Computed values

Q: What does rev-vdW-DF2 give for CuI on aluminum-terminated θ-CuAl₂(001) precovered with 15.7 Al atoms per square nanometre (supercell area of 1.46 nm²) (remark: the surface itself rearranges; it may split as it lands)?
A: The shortest bond from adsorbate Cu to surface Al is 2.44 Å, the shortest bond from adsorbate I to surface Al is 2.68 Å and the Cu-I bond length within the adsorbate is 2.81 Å.

Task: estimate the PBEsol on HSE06 geometries result for the complex formed by N substituting for O and F substituting for O (N_O–F_O) in hafnium zirconate (space group Pc) (polar orthorhombic phase, Hf and Zr in alternate (001) planes, charge +1, spin 1/2, on the O site with 1 Hf and 2 Zr at a mean 2.11 Å and the O site with 2 Hf and 1 Zr at a mean 2.11 Å, about C1 symmetry, nucleus: Zr with 6 O at 2.03 to 2.30 Å and 1 N at 2.22 Å, 2.22 Å from the atom with the most spin) (remark: this charge is never the stable one; the sign means little, as η is near 1).
Answer: quadrupole coupling eQVzz/h of ⁹¹Zr 15.8 MHz

Task: estimate the HSE06 on r²SCAN+rVV10 geometries result for hexagonal 2H-MoS₂ (P63/mmc) with Mo sites 4.17% occupied by Re (7.7×10²⁰ dopants/cm³) (bulk layered material, ordered neutral dopants, lattice constants fixed at pristine r2SCAN+rVV10 values, SOC neglected) (remark: not checked against measurements).
Answer: band velocity relative to the undoped band's (corrected for the array's band folding, at the Fermi surface) 0.99, spectral weight kept by the unfolded band (at the Fermi surface) 92 %, share of the band on Re (at the Fermi surface) 2.2 % and share of the band on the replaced atom before doping (at the Fermi surface) 2.9 %

Task: estimate the r²SCAN on HSE06 geometries result for the complex formed by Y substituting for Zr and N substituting for O (Y_Zr–N_O) in zirconium(IV) silicate (space group I4₁/amd) (charge 0, spin 1, about Cs symmetry, nucleus: Zr with 7 O at 2.06 to 2.30 Å and 1 N at 2.26 Å, 2.26 Å from the atom with the most spin) (remark: the isotropic part lacks core polarization; in a test radical the isotropic part was over 25% off the all-electron value).
Answer: axial ⁹¹Zr hyperfine coupling b (A∥ = a + 2b) 0.58 MHz

Task: estimate the HSE result for the complex formed by Cl substituting for C and Al substituting for Si (Cl_C–Al_Si) in 4H-carborundum (space group P6₃mc) (4H polytype, charge -1, spin 1/2, on the hexagonal site of C and the quasi-cubic site of Si, about C1 symmetry, nucleus: C with 4 Si at 1.88 to 1.89 Å, 4.39 Å from the atom with the most spin, mean of 2 alike).
Answer: principal ¹³C hyperfine value (smallest in size) 23.1 MHz, principal ¹³C hyperfine value (middle in size) 23.1 MHz, principal ¹³C hyperfine value (largest in size) 26.9 MHz and core-polarization part of the isotropic ¹³C hyperfine coupling -0.76 MHz

Task: estimate the HSE06 on r²SCAN geometries result for an O atom (bonded to 1 In and 2 Ga; 3.52 Å from the defect) at an O vacancy with one H 3.6 Å away (charge -1; as H on metal; the missing O was bonded to 2 In and 1 Ga; the metals nearest to the vacant site are Zn at 1.5 Å, In at 1.9 Å, Zn at 2.1 Å, Zn at 2.6 Å and Ga at 3.0 Å) in a-InGaZnO₄ (cooling rate 270 K/ps) (remark: such values missed their lab check; a learned potential made the glass; metals trap two of the electrons, and in HSE06 such forms are almost never as stable as charge +1; includes a lasting rearrangement of the glass).
Answer: quadrupole coupling C_Q of ¹⁷O 3.38 MHz

Q: What does DD-r²SCAN give for the complex formed by an O-site vacancy and Ca substituting for Hf (V_O–Ca_Hf) in baddeleyite-type hafnium(IV) oxide (O site, CN = 3 (Hf), d_avg = 2.08 Å, M = 0 μB (q = 0), 1 μB (q = -1), metastable at q = -1) (remark: from an extrapolated curve; such barriers missed their lab check, and real ones can be far lower)?
A: The classical capture barrier from the configuration-coordinate curves (electron capture at charge 0) is 0.03 eV.

Q: What does RPBE//r²SCAN+rVV10 give for initially clean rutile SnO₂(110) with 7.0 adsorbed HBr molecules per nm² (1.29 nm² supercell) (remark: a rebuilt layer, which a real surface needn't reach; sensitive to the slab's thickness)?
A: The shift of the vacuum level from the unmodified surface (against the potential deep in the slab) is 1.01 eV.

Task: estimate the r²SCAN+rVV10 on rev-vdW-DF2 geometries result for an ordered monolayer of the phosphonic acid C8H19O3P (R-PO(OH)2 → RPO3H* + H*, R = octyl, H* on a surface anion) on pristine (010) surface of β-Ga₂O₃ (coverage 4.37 molecules nm⁻², 3 per surface cell) (remark: this kind of calculation missed its lab check; such changes were mostly too negative; protons moved, so the layer isn't quite the equation's product).
Answer: change in work function on coating (the step in the vacuum level, with no band bending) -1.10 eV

Task: estimate the HSE result for the complex formed by F in an interstitial position and a Pt substitutional (Fᵢ–Pt_Si) in elemental silicon-I (lowest-energy structure taken separately for each charge).
Answer: lowest principal value of the elastic dipole (positive if it expands the crystal) (charge 0) -1.4 eV, middle principal value of the elastic dipole (positive if it expands the crystal) (charge 0) 3.6 eV and highest principal value of the elastic dipole (positive if it expands the crystal) (charge 0) 18.5 eV

Task: estimate the HSE result for oxygen-vacancy–hydrogen complex near the interface of an amorphous HfO₂ film on amorphous In₂O₃ (d_int = 2.0 Å (in a-HfO₂, from interface #1)) (remark: one site in one model; includes a wider rearrangement of the stack; a lower structure may be missing; the passivant doesn't stay bonded at the defect; binding against interstitial H probably comes from the glass's unlike sites, not an attraction; not checked against measurements).
Answer: binding energy (positive if bound) relative to interstitial H 5.4 Å into the amorphous HfO2 (Fermi level at mid-gap of amorphous In2O3) 0.31 eV

Q: What does HSE06 on r²SCAN geometries give for an interstitial Sb atom in organosilicate glass (SiCOH) with one methyl per three Si atoms (net charge +2, Fermi energy at midgap, cell average over ground-state sites) (remark: not checked against measurements; the glass is a bond-switching model)?
A: The solution energy (against a free Sb atom) is 2.55 eV.

Task: estimate the HSE result for wurtzite ZnO with Co on 4.17% of the cation sites (stress-free, one quasi-random Zn46Co2O48 cell, single domain) (remark: the same calculation in r2SCAN+rVV10 missed its lab check).
Answer: piezoelectric constant d33 9.9 pm/V, piezoelectric constant d31 -4.8 pm/V, piezoelectric constant d15 -10.1 pm/V and piezoelectric constant d33,f of a clamped film (along c) 5.27 pm/V

Task: estimate the r²SCAN ΔSCF on r²SCAN+rVV10 geometries result for an N atom (bonded to 3 H, and to Zr of the surface; donating an H bond to O) of intact adsorbed NH3 on bare, unpassivated (1̄11) surface of the monoclinic polymorph of ZrO₂ (coverage = 0.75/nm2) (remark: not checked against measurements).
Answer: core-level N 1s binding-energy shift (relative to N bonded to 3 H in gaseous NH3) -0.04 eV, initial-state part of the N 1s shift (relative to N bonded to 3 H in gaseous NH3) 1.86 eV and final-state (screening) part of the N 1s shift (relative to N bonded to 3 H in gaseous NH3) -1.90 eV

Task: estimate the r²SCAN+rVV10 result for the clean GaN(101̄0) surface with an adsorbed Ti_6 cluster (best structure from the search, no reaction with the substrate) (remark: this method missed its lab check; the intact adatom is only metastable; a larger cell may hold a lower, longer shape; rests on an intact structure that is metastable against reacting with the surface).
Answer: binding energy per atom against isolated adatoms (positive if bound) -0.02 eV and energy to detach one atom as an isolated adatom 0.10 eV

Q: What does r²SCAN ΔSCF give for an In-on-As antisite defect (In_As) in CuAu-type GaInAs₂ (In and Ga in alternate (001) planes (the real alloy is mostly random), charge +2, atom: As with 2 Ga at 2.50 to 2.51 Å and 2 In at 2.62 to 2.69 Å, 4.1 Å from the defect) (remark: such values missed their lab check; the ground state's spin is unsure; one k-point can split like atoms by about 0.3 eV)?
A: The core-level As 3d binding-energy shift (relative to the perfect crystal) is 0.51 eV, the initial-state part of the As 3d shift (relative to the perfect crystal) is 0.66 eV and the final-state (screening) part of the As 3d shift (relative to the perfect crystal) is -0.15 eV.

Q: What does rev-vdW-DF2 give for CH₂CHCH(CH₂)O* → CH₂CHCHCH₂* + O* on Ir(100) (remark: not checked against measurements)?
A: The reaction energy (each species adsorbed separately) is -0.58 eV.

Task: estimate the ωB97M-V//ωB97X-D3(BJ) result for gaseous Co(NH2)(iPr-amd) (name: amido(N,N'-diisopropylacetamidinato)cobalt) (remark: not checked against measurements).
Answer: vertical electron affinity 0.12 eV, adiabatic electron affinity 0.45 eV and anion vertical detachment energy 0.99 eV

Task: estimate the r²SCAN result for the P-4m2 phase of Si₃Ge with tellurium substituted for 1.04% of its silicon atoms (3.8×10²⁰ dopants per cm³) (long-range-ordered alloy, q = 0 dopant with periodic images, nearest neighbors 2 Si and 2 Ge, r2SCAN lattice of the undoped host, site point group mm2, no SOC) (remark: not checked against measurements; another form is close in energy, and other methods may prefer it; one dopant per cell can't show mixed charge states).
Answer: number of free electrons per dopant 2

Task: estimate the r²SCAN result for interstitial Ca diffusion in rutile germanium(IV) oxide (space group P4₂/mnm) (path: the lowest for long-range travel along one line, charge +2) (remark: a rival form or path lies close; not checked against measurements).
Answer: lowest principal value of the saddle's elastic dipole less the ground state's orientation average (positive if it expands the crystal) -20.7 eV, middle principal value of the saddle's elastic dipole less the ground state's orientation average (positive if it expands the crystal) 2.2 eV and highest principal value of the saddle's elastic dipole less the ground state's orientation average (positive if it expands the crystal) 13.1 eV

Q: What does detailed balance with unit sticking on optB88-vdW//rev-vdW-DF2 give for cyclo[CH2CH2CH2CH2CH2] adsorbed on Al-terminated NiAl(100) (remark: the same calculation in rev-vdW-DF2 missed its lab check on binding energies)?
A: The log10 of the desorption rate constant in s⁻¹ (200 °C) is 10.8, the log10 of the desorption rate constant in s⁻¹ (300 °C) is 11.6 and the log10 of the desorption rate constant in s⁻¹ (400 °C) is 12.1.

Task: estimate the HSE result for Tc substituting for Ti (Tc_Ti) in rutile titanium(IV) oxide (space group P4₂/mnm) (charge -1, spin 1, approx. D2h).
Answer: net spin on all the O atoms 0.31 electrons, net spin on all the Tc atoms 1.68 electrons and net spin on all the Ti atoms 0.01 electrons

Task: estimate the r²SCAN result for an O atom (bonded to 2 In and 1 Ga; 3.01 Å from the defect) at an O vacancy holding one H (charge +1; as H on metal; the missing O was bonded to 2 In and 2 Ga; nearest metals Ga at 1.8 Å, Ga at 2.6 Å, In at 2.7 Å, Ga at 3.5 Å and Ga at 3.5 Å) in amorphous In-Ga oxide (In:Ga = 2:1) (remark: not checked against measurements; a learned potential made the glass; includes a lasting rearrangement of the glass; without the cell's charged background, about 0.2 eV higher per unit of positive charge; with the core hole its sign may differ).
Answer: initial-state O 1s binding-energy shift (relative to its element's mean in the defect-free film) 0.27 eV and initial-state O 1s binding-energy shift (relative to the same atom without the defect) -0.01 eV

Q: What does r²SCAN molecular dynamics give for the recoil ejection of AlF from the surface of reconstructed a-Al₂O₃ surface with F (AlF with 3 Al-O bonds to the surface given 18.28 eV of translational energy straight out along the normal, its Al starting 1.40 Å under the highest atom, single run in a 1.11 nm² cell at 0 K) (remark: a learned potential made the glass)?
A: The kinetic energy of the AlF along the normal (at 62.06 fs) is 2.98 eV and the kinetic energy of the AlF along the normal (at 76.72 fs) is 2.47 eV.